Computed values

Task: estimate the r2SCAN result for an O atom (bonded to 1 In, 1 Ga and 1 Zn; 3.84 Å from the defect) at interstitial H (charge +1; as a hydroxyl; nearest metals Ga at 2.2 Å, Ga at 2.4 Å, Zn at 2.5 Å, In at 3.0 Å and In at 3.0 Å) in amorphous oxide with a metal composition of In:Ga:Zn = 3:2:1 (remark: such values missed their lab check; a learned potential made the glass).
Answer: ¹⁷O QCC (C_Q) 4.39 MHz and EFG asymmetry parameter η 0.34

Q: What does HSE06 on r2SCAN geometries give for an O atom (bonded to 3 Ga; 2.44 Å from the defect) at interstitial H (charge -1; as H on metal; nearest metals Ga at 1.6 Å, Ga at 2.0 Å, Ga at 2.9 Å, Ga at 3.0 Å and In at 3.1 Å) in amorphous oxide of In and Ga in the atomic ratio 1:2 (remark: such values missed their lab check; a learned potential made the glass; usually not the lowest form at this charge; the sign means little, as η is near 1)?
A: The ¹⁷O QCC (C_Q) is -5.05 MHz.

Task: estimate the r2SCAN with semicore states result for an O atom (bonded to 3 Ga at 1.88 to 1.96 Å) in amorphous oxide of In and Ga in the atomic ratio 1:5 (defect-free, quenched sample 6) (remark: such values missed their lab check; a learned potential made the glass).
Answer: ¹⁷O QCC (C_Q) 5.71 MHz